First-principles data

formula, space group, case, functional, remark, result
WVS3Se, P3m1, "neutral V vacancy (next to 3 S and 3 Se), 36-atom cell, from the pure elements", rVV10, "doubtful: the cells may differ in a second way, such as a distortion that only some of them made, so their differences needn't come from the stated change", formation energy E_f 3.53 eV
CrNbF6, P4/mmm, -, GGA-PBEsol, -, "near-Fermi-level density of states (DOS, window half-width ≈ 0.4 eV) 0.372 states/eV per atom; spin polarisation near the Fermi level -25.62 %; largest on-site spin moment 3.116 Bohr magnetons"
Li2MgRuO4, P2/m, "neutral Li-on-Ru antisite, 32-atom cell", LDA, "doubtful: the moment doesn't fit the electron count, so bands are partly filled on this k-mesh", total magnetization of the cell 8.511 Bohr magnetons; largest on-site spin moment 1.739 Bohr magnetons
Ti4AlSiN2, P-6m2, "(11-20) slab, 4.4 Å thick layer", PET-MAD-S 1.6 (machine-learned potential), -, surface energy γ 2.35 J/m^2
Nb6Mo5Ru, Immm, "(001) surface, 6.8 Å film", HISS, doubtful: it includes the strain energy of another functional's geometry, surface energy γ 3.35 J/m^2
C15 TaCo2, Fd-3m, "platinum substitutional on tantalum (Pt_{Ta}), site fraction 1/8", GGA-PBEsol, -, "near-Fermi-level density of states (DOS, window half-width ≈ 0.4 eV) 1.387 states/eV per atom; spin polarisation near the Fermi level -13.27 %; total magnetization of the cell 5.663 Bohr magnetons; largest on-site spin moment 0.387 Bohr magnetons"
In2AlN3, P3m1, "neutral nitrogen vacancy defect (Vac_{N}) (site 2 of 6), 36-atom cell, chemical potentials of the pure elements", r²SCAN, -, formation energy E_f 1.74 eV
wurtzite-derived Zn2SbN3, Cmc21, -, WC, -, atomic volume 13.0 Å³ per atom
CaScAuTe3, P21/m, "(100) slab, 7.8 Å thick layer", GGA-PBEsol, -, surface energy γ 0.65 J/m^2
ordered In0.4Ga0.6P0.8As0.2, Cm, "(010) slab, 4.0 Å thick layer", HISS+SOC, -, computed Eg^dir 2.839 eV
MnPt2Zn8, Immm, "(010) slab, 3.5 Å thick layer", HSE06, not the ground state; doubtful, spin polarisation near the Fermi level -23.58 %
YScPd4Sn2, R-3m, "(11-20) slab, 6.9 Å thick layer", r2SCAN+SOC, doubtful: it includes the strain energy of another functional's geometry, surface energy γ 1.17 J/m^2